Simulation summary

[DFT-HSE06] an adatom of Al on the Se face on free-standing monolayer MoSSe (Janus 2H) (remark: such sites, shapes and spins missed their lab check): elevation of the aluminum atom above the sheet's outer plane of atoms with charge 0 = 1.97 Å, Bader partial charge on the Al atom, cell charge 0 = 0.83 e, nearest-neighbour Al–Se distance in charge state -1 = 2.61 Å, elevation of the aluminum atom above the sheet's outer plane of atoms with charge -1 = 1.91 Å, Bader partial charge on the Al atom, cell charge -1 = 0.81 e